Simulation summary

Q: What does PBEsol give for the (100) surface of FeCoPt in I4mm (5.3 Å film)?
A: The magnetization M is 1.74 μB/atom.

Q: What does AM05 give for the monoclinic PdAuAg4 (100) surface in C2/m (8.5 Å thick film)?
A: The electron work function is 3.96 eV.

Q: What does optB86b-vdW give for the neutral As vacancy (site 2 of 2) in monoclinic Al4NAs3 in C2 (48-atom supercell, referenced to the pure elements) (remark: doubtful: it includes the strain energy of another functional's geometry)?
A: The defect formation enthalpy ΔHf is 0.97 eV.

Task: estimate the SCAN result for a neutral Ga-on-As antisite defect (site 2 of 3) in monoclinic Ga4Al2P3As3 in Pm (24-atom supercell, referenced to the pure elements) (remark: doubtful: it includes the strain energy of another functional's geometry).
Answer: defect formation enthalpy ΔHf 1.92 eV

Task: estimate the LDA (VWN) result for monoclinic Pb4S3Te in Cm.
Answer: calculated maximum gap around the Fermi energy 0.258 eV and calculated HOMO-LUMO gap 0.258 eV

Task: estimate the LDA result for the neutral Nb vacancy in orthorhombic LiNb2O4 in Pnnm (28-atom supercell, referenced to the pure elements) (remark: doubtful: it includes the strain energy of another functional's geometry).
Answer: defect formation enthalpy ΔHf 4.71 eV

Task: estimate the PBEsol result for the neutral Mo vacancy (8-fold site) in tetragonal Ta5Mo4Fe in P4/mmm (calculated in a cell of 40 atoms).
Answer: DOS within ~0.4 eV of EF 0.754 states/eV per atom, spin polarisation near the Fermi level 6.44 %, total spin moment ms of the cell 2.356 μ_B and max. atomic spin moment ms 0.970 μ_B

Q: What does HISS give for RaF2 in Fm-3m?
A: The calculated band-gap energy is 8.86 eV.